According to DD-RSH-CAM+SOC, Ba substituting for Sr (site 2 of 2) in Sr5Cu2O8 (I4/mmm) (1 in 15) has a calculated width of the largest electronic gap close to E$_F$ of 3.790 eV and a calculated energy separation between the highest filled and lowest empty states of 3.790 eV.
At the hybrid DFT (HSE06) level, a Sr atom occupying a Cs lattice site (Sr$_\text{Cs}$) in cubic RuCs$_2$Cl$_6$ (Fm-3m) (site fraction 1/8) shows a net spin magnetization integrated over the cell of 7 μ_B and a highest spin moment of any atom of 1.453 μ_B.
At the DFT (PBEsol) level, the (100) surface plane of tetragonal Al$_8$Cu (I4/mmm) (slab thickness = 8.4 Å) shows a vacuum work function of 3.87 eV.
According to SevenNet-0 (machine-learned potential), a Pb atom occupying an Al lattice site (Pb$_\text{Al}$) in tetragonal Al$_4$Zn$_3$Ba (P4/mmm) (site fraction 1/16) has an energy of substitution of 0.35 eV.
At the DFT (r2SCAN) level, Ti6Fe2Co3Ir (I4mm) (remark: doubtful) shows a calculated density of 7.803 g/cm³, an average nearest-neighbor distance ⟨d$_{NN}$⟩ of 2.583 Å, an a-axis length of 4.252 Å, a c-axis length of 18.08 Å, a mean interatomic distance between iridium and its 13 nearest neighbouring atoms of 2.781 Å and a mean interatomic distance between cobalt and its 13 nearest neighbouring atoms of 2.764 Å.
According to hybrid DFT (HSE06), monoclinic ordered InCl$_{0.6}$I$_{0.4}$ (C2/m) has an a-axis length of 16.58 Å, a b-axis length of 4.761 Å, a c-axis length of 11.84 Å, a calculated density of 4.096 g/cm³, an average nearest-neighbor distance ⟨d$_{NN}$⟩ of 3.140 Å and an angle β between the conventional lattice vectors a and c of 125.8 deg.
At the PBEsol+DMFT level, trigonal MnS$_2$ (P-3m1) shows a largest screened d-shell local moment in the paramagnetic phase of 2.947 μ_B and a largest equal-time local magnetic moment of any d shell of 3.215 μ_B.
According to PET-OMat-S (machine-learned potential), monoclinic ordered Ta$_{0.25}$Nb$_{0.75}$PtSi (Pm) has a formation energy per atom of -0.81 eV atom⁻¹.